{"formula": "Li2CdSnBr6", "sg": "R3", "case": "+0.75% biaxial strain in the (10-10) plane", "xc": "DFT-HSE06", "remark": "without LO-TO splitting", "ω_max(Γ) [cm⁻¹]": 216}